formula, symmetry, system, theory, calculated band gap [eV], experiment
AlKSeTe, I212121, -, DD-r2SCANH, 4.16, -
yttrium nitride Y2N, R-3m, -, HSE06, 0.00, -
cadmium lead sulfide CdPb2S3, Immm, +1.6% (001) biaxial strain, evGW0@r2SCAN, 1.26, -
GaSiO3, P-31m, "+1.5% shear, axes [0001] and [11-20]", r2SCAN, 4.58, -
BeBaSbH, P3m1, -, HSE06, 1.89, -
MoTiS2Te2, P-6m2, -, vdW-DF-C09, 0.00, -
calcium mercury oxide Ca4HgO5, I4/m, -, LDA, 1.15, -
GeSe2, I-42d, -3% (110) biaxial strain, HSE06, 2.54, unstrained GeSe2 (amorphous): optical gap = 2.2 eV (optical absorption)
Hf3Ge3N8, R-3m, +3% biaxial strain in the (11-20) plane, PBE0, 2.94, -
Ca2La4SrBaO10, I422, -, HSE06, 4.48, -
Cu-Au-In compound Cu5AuIn2, I4/mmm, lattice fixed to that of Pd5AuIn2, OFR2, 0.00, -
Cs2KMoBr6, Fm-3m, -, HSE06, 3.37, -